Computed values

DD-PBE0 on HSE06 geometries gives a B<sub>N</sub>-Vac<sub>N</sub> pair in h-BN (at the measured lattice, charge 0, spin 1/2, about Cs symmetry, nucleus: N with 3 B at 1.39 to 1.44 Å, 2.51 Å from the atom with the most spin) an isotropic ¹⁴N hfcc of 0.78 MHz, an axial part b of the ¹⁴N hyperfine interaction (A∥ = a<sub>iso</sub> + 2b) of 2.07 MHz, an e²Qq/h (¹⁴N) of -0.99 MHz and a net unpaired spin inside the atomic Voronoi polyhedron of 0.037 electrons.
PBEsol on HSE06 geometries gives a Cl<sub>O</sub>-La<sub>Zr</sub> pair in baddeleyite (ZrO<sub>2</sub>) (charge -1, spin 1/2, on the O site with 3 Zr at a mean 2.09 Å, about C1 symmetry, nucleus: Zr with 7 O at 2.06 to 2.30 Å, 3.09 Å from the atom with the most spin) a net unpaired spin inside the atomic Voronoi polyhedron of 0.169 electrons.
transition-state theory on PBEsol gives an isolated Cu adatom on Al(111) whose top layer contains Co at a fraction of 1/4 (remark: not checked against measurements; the adatom is partly embedded, or the surface buckles under it; the clean slab's structure differs between functionals; the added element's arrangement is assumed; the prefactor is assumed, and may be tenfold off) a Γ<sub>ex</sub> per path for adatom exchange with a surface atom at 25 °C of 7.7e-13 s⁻¹, a Γ<sub>ex</sub> per path for adatom exchange with a surface atom at 100 °C of 7.1e-08 s⁻¹, a Γ<sub>ex</sub> per path for adatom exchange with a surface atom at 250 °C of 0.033 s⁻¹ and a Γ<sub>ex</sub> per path for adatom exchange with a surface atom at 400 °C of 45 s⁻¹.
DFT-HSE06 gives N_O with added H near the a-Al<sub>2</sub>O<sub>3</sub>/a-In<sub>3</sub>GaZn<sub>2</sub>O<sub>8</sub> interface (2.4 Å deep in a-In<sub>3</sub>GaZn<sub>2</sub>O<sub>8</sub>, measured from interface 1) (remark: one site in one model; the passivant doesn't stay bonded at the defect; includes a wider rearrangement of the stack; its depth differs with its charge; this method missed its lab check) an ε(+6/+5) − E<sub>VBM</sub>, a-In<sub>3</sub>GaZn<sub>2</sub>O<sub>8</sub> of 1.24 eV.
DFT-HSE06 gives oxygen vacancy near the SiO<sub>2</sub>/GaN(1-100) interface (distance to interface 1 = 5.4 Å, in a-SiO<sub>2</sub>, Si coordination number 2) (remark: one site in one model) a total spin magnetic moment (q = +1) of 1 μB, a shortest Si···Si separation across the vacancy, charge state +1 of 2.82 Å and a highest Hirshfeld atomic spin density, on Si, q = +1 of 0.35 μB.
r²SCAN on HSE06 geometries predicts that a Ca<sub>Hf</sub>-Vac<sub>O</sub> pair in monoclinic HfO<sub>2</sub> (charge +1, spin 1/2, on the O site with 3 Hf at a mean 2.08 Å, about C1 symmetry, nucleus: Hf with 7 O at 2.04 to 2.23 Å, 2.23 Å from the atom with the most spin) (remark: this charge is never the stable one; the isotropic part lacks core polarization) has a Hf-177 isotropic HFCC of -17.3 MHz and a ¹⁷⁷Hf dipolar HFC A<sub>dip</sub> (A∥ = A<sub>iso</sub> + 2A_dip) of -0.53 MHz.
optB88-vdW//rev-vdW-DF2 predicts that CHCCHC adsorbed on Rh(100) (remark: the same calculation in rev-vdW-DF2 missed its lab check) has an energy of formation from CH<sub>4</sub>(g) and H<sub>2</sub>(g) of 3.97 eV.
DFT-HSE06 predicts that F_S–V_S complex with both defects in the same S plane of free-standing monolayer 2H-WS<sub>2</sub> (remark: such values missed their lab check) has a donor level (0/+1) above E<sub>v</sub> of 0.95 eV, a donor ionization energy (0/+1) of 1.41 eV, a (+1/0) transition level referenced to vacuum of -5.17 eV, an acceptor ionization energy (−1/0) of 1.96 eV, an acceptor level (−1/0) below E<sub>c</sub> of 0.40 eV and a (0/-1) transition level referenced to vacuum of -4.15 eV.
PBEsol on r²SCAN geometries gives the recoil ejection of Cl from the surface of reconstructed OH-terminated amorphous SiO<sub>2</sub> after addition of HCl at 2.8 per nm² (kick along the outward normal to the Cl atom, which has no covalent bonds to the surface and lies 0.25 Å below the highest atom, 1.45 nm² cell at 0 K) (remark: not checked against measurements; it's an ion on the surface but leaves neutral, so this includes moving an electron; a learned potential made the glass) a vertical dissociation energy for removing a neutral chlorine atom at fixed geometry of 5.88 eV.
r²SCAN+rVV10 predicts that Al,Mo-codoped polar orthorhombic HfO<sub>2</sub> (Pca2₁) with 6.25% Al and 3.12% Mo on the cation sites (fully relaxed, single Hf<sub>29</sub>Al<sub>2</sub>MoO<sub>64</sub> SQS) has a one third of the trace of the static dielectric tensor at fixed strain of 23.0, a low-frequency dielectric constant along [100], the long axis, at constant strain of 18.8, a low-frequency dielectric constant along [010], clamped cell of 25.0 and a clamped static relative permittivity along the polar axis c of 25.1.
HSE06 on r²SCAN geometries predicts that a Zn atom (bonded to 4 O; 3.33 Å from the defect) at interstitial H (charge +1; as a hydroxyl; nearest metals Zn at 2.2 Å, Zn at 2.5 Å, In at 2.6 Å, In at 2.6 Å and In at 2.8 Å) in amorphous In-Zn mixed oxide with a molar In-to-Zn ratio of 1:2 (remark: such values missed their lab check; a learned potential made the glass) has a ⁶⁷Zn quadrupolar coupling constant C_Q of -8.8 MHz.
DFT-r2SCAN predicts that intergranular diffusion of Zn along the Σ9 (114)[1-10] symmetric tilt boundary in bcc Mo (remark: this method missed its lab check) has an E<sub>m</sub>(Zn_Mo–V_Mo) along [1-10] of 1.20 eV, an E<sub>m</sub>(Zn_Mo–V_Mo) along [22-1] of 1.67 eV, a zinc interstitial or interstitialcy migration barrier in the [1-10] direction of 0.97 eV and a zinc interstitial or interstitialcy migration barrier in the [22-1] direction of 1.92 eV.
rev-vdW-DF2 on r²SCAN+rVV10 geometries gives one H2O molecule in amorphous phase of TiSi<sub>2</sub>O<sub>6</sub> (at one cell's bottleneck, in a ring of 4 Ti, 5 Si and 9 O atoms, centred 1.92 Å from the nearest atom of the undisturbed glass, closest contact H to O 2.21 Å) (remark: not checked against measurements; a learned potential made the glass; a lower path may be missing) an activation energy for permeation, from the gas phase to the top of the easiest path through the glass of 0.07 eV and an E<sub>a</sub> for diffusion (highest transition state on the easiest route through the glass vs. the most stable site) of 1.32 eV.
DFT (LDA) gives antipolar orthorhombic (Pbca) HfO<sub>2</sub> co-doped with 6.25 cat.% La and 6.25 cat.% V (fully relaxed, single Hf<sub>28</sub>La<sub>2</sub>V<sub>2</sub>O<sub>64</sub> SQS) (remark: not checked against measurements) a total energy relative to the ferroelectric orthorhombic phase (Pca21) of -5.9 meV per formula unit.
ωB97M-V/C-PCM//B3LYP-D4 gives the aqueous oxidation of the In-Sb bond of InCl2(H2O)-SbH2 (a cluster model of InSb) by Br2 (3 further explicit waters, etchant at 1 mol/L, multistep oxidation) (remark: this method missed its lab check; the change with temperature is unreliable; rough, as its top isn't a saddle; the metal has fewer neighbors than in many solids, so may react far more easily than its film; the metal may hold too few waters; ωB97M-V's barriers on metals are below measured ones) a log10 k (Eyring, per bond, k in s⁻¹, 80 °C, 1 M etchant) of 8.7.
HSE06 on r²SCAN geometries gives an O atom (bonded to 2 In and 2 Zn; 2.96 Å from the defect) at an O vacancy holding one H (charge -1; as H on metal; the missing O was bonded to 1 In, 1 Ga and 1 Zn; nearest metals Zn at 1.7 Å, Ga at 1.7 Å, In at 2.3 Å, In at 2.8 Å and Zn at 3.2 Å) in non-crystalline In–Ga–Zn oxide with [In]:[Ga]:[Zn] = 2:1:3 (remark: such values missed their lab check; a learned potential made the glass; it may ionize in a larger cell; metals trap two of the electrons, and in HSE06 such forms are almost never as stable as charge +1) a C_Q (e²qQ/h) of ¹⁷O of -3.58 MHz.
r²SCAN+rVV10 predicts that the reaction Ta-N-H* + AlCl3 → Ta-N-AlCl2* + HCl (next cycle's ligand exchange; following N-H* + TaCl5 → N-TaCl4* + HCl and then N-TaCl4* + NH3 → N-TaCl3(NH2)* + HCl and then N-TaCl3(NH2)* + NH3 → N-TaCl2(NH2)2* + HCl and then N-TaCl2(NH2)2* + NH3 → N-TaCl(NH2)3* + HCl and then N-TaCl(NH2)3* + NH3 → N-Ta(NH2)4* + HCl; the grafted Ta is bonded to one NH of the surface) on β-Si<sub>3</sub>N<sub>4</sub>(0001) terminated with 6.0 NH<sub>2</sub> and 6.0 NH groups per nm² (slab area 1.50 nm² per cell) (remark: this method missed its lab check on barriers; a higher saddle may lie on the way; a lower path may exist) has an E<sub>a</sub> from an intermediate of 1.37 eV, a ΔE‡ relative to separated reactants of -1.60 eV and a back-reaction barrier from the surface-bound products of 1.03 eV.
DFT (LDA) gives cubic zinc-blende ZnS with 8.33% of the cations substituted by Ca (fully relaxed, single Zn<sub>44</sub>Ca<sub>4</sub>S<sub>48</sub> SQS) (remark: not checked against measurements) an a-axis lattice constant of 5.361 Å.
PBEsol on HSE06+D3(BJ) geometries predicts that an O vacancy (charge +2; 1.8 Å into the amorphous SiO2 from the interface; nearest its centre are O at 1.9 Å, O at 2.4 Å and Si at 2.6 Å) in a stack of amorphous SiO<sub>2</sub> film on a monolayer of MoS<sub>2</sub> (remark: atoms' shifts narrowly missed their lab check; one small model of the interface; includes a wider rearrangement of the stack) has an initial-state S 2p BE with the defect minus that without it, for one atom 3.6 Å from the defect center of 1.77 eV, an initial-state O 1s BE with the defect minus that without it, for one atom 3.7 Å from the defect center of 1.86 eV, an initial-state S 2p BE with the defect minus that without it, for one atom 3.8 Å from the defect center of 0.70 eV, an initial-state O 1s BE with the defect minus that without it, for one atom 4.1 Å from the defect center of 1.32 eV and an initial-state O 1s BE with the defect minus that without it, for one atom 4.2 Å from the defect center of 1.14 eV.
r²SCAN+rVV10 gives the reaction Na-O + NH3 → Na-NH2 + H-O of one molecule with one Na-O bond in amorphous phase of Na<sub>2</sub>Si<sub>2</sub>O<sub>5</sub> (at one 2.2 Å bond picked for a low transition state and for a low product, with the attacked Na bonded to 3 O, and the leaving O to 1 Si and 2 Na at angles of 87° and 145° to the bond, before the molecule comes) (remark: a learned potential made the glass) a q<sub>Bader</sub>(attacked Na) of 0.89 e and an AIM charge on the departing oxygen atom of -1.62 e.
HSE06 on r²SCAN+rVV10 geometries predicts that strontium and titanium co-doped zinc blende AlN, 8.33 at.% Sr and 8.33 at.% Ti on the cation sublattice (fully relaxed, single Al<sub>40</sub>Sr<sub>4</sub>Ti<sub>4</sub>N<sub>48</sub> SQS) (remark: not checked against measurements) has a VBO vs. wurtzite phase, anion-site alignment of 0.04 eV and a conduction band edge position relative to the wurtzite conduction band edge, aligned at the anions of -0.04 eV.
HSE06 on r²SCAN geometries gives a Ga atom (bonded to 4 O; 3.24 Å from the defect) at an O vacancy with one H 2.1 Å away (charge -1; as H on metal; the missing O was bonded to 1 In, 1 Ga and 1 Zn; the metals nearest to the vacant site are Zn at 1.5 Å, Ga at 1.6 Å, In at 2.4 Å, Ga at 3.1 Å and Zn at 3.3 Å) in non-crystalline In–Ga–Zn oxide with [In]:[Ga]:[Zn] = 1:3:2 (remark: such values missed their lab check; a learned potential made the glass; the structure isn't a minimum in HSE06; metals trap two of the electrons, and in HSE06 such forms are almost never as stable as charge +1) a ⁷¹Ga quadrupole coupling constant (C_Q) of -20.7 MHz.
DD-r²SCAN predicts that the Y<sub>Ge</sub> defect in α-quartz GeO<sub>2</sub> (#152) (M<sub>tot</sub> = 1 μ_B at q = 0, M<sub>tot</sub> = 0 μ_B at q = -1) (remark: the same atoms are lower as another defect; such values missed their lab check) has a structural relaxation energy of the q = 0 state from the atomic positions of the q = -1 state of 1.52 eV and a structural relaxation energy of the q = -1 state from the atomic positions of the q = 0 state of 2.17 eV.
DFT-PBEsol predicts that the band of the antisymmetric C-H stretch of CH3 bonded to Si (6 modes per cell) at the reacting site after the step O-H* + SiMe3(NMe2) → O-SiMe3* + HNMe2 on Si(111) slab bearing a single chemisorbed OH on every top-layer atom (supercell cross-section 1.2 nm²) (remark: not checked against measurements; an idealized termination; the product may have lower forms) has an infrared intensity I<sub>⊥</sub> (per cell, field perpendicular to the surface plane) of 9.6 km/mol.